Computed values

## Cu2MoO4 (I41/amd)
r²SCANh results
magnetic moment per atom: 0.00 Bohr magnetons per atom

## Cu2BeGeSe4 (I-4)
r²SCAN+rVV10 results
volume: 20.0 Å3/atom